Simulation summary

HfZrTi2N2 (P21) (-3.6% biaxial strain in the (010) plane) was studied in DFT (PBE), where its mean density of states in a window of roughly ±0.4 eV centred on E_F equals 0.560 states/eV per atom, its strain-induced change in total energy equals 27.26 meV per atom and its half-trace of the in-plane stress tensor (compression negative) equals -8.551 GPa. MoSiC2 (R3m, no. 160) was studied in DFT (LDA), where its mean density of states in a window of roughly ±0.4 eV centred on E_F equals 0.490 states/eV per atom. Hf5C5O2 (C2/m, no. 12) (on the lattice of Hf5N5O2) was studied in WC, where its mean density of states in a window of roughly ±0.4 eV centred on E_F equals 0.221 states/eV per atom. TaMoS4 (C2/m, no. 12) (+3% uniaxial strain along [010]) was studied in optB88-vdW (remark: doubtful), where its mean density of states in a window of roughly ±0.4 eV centred on E_F equals 0.423 states/eV per atom.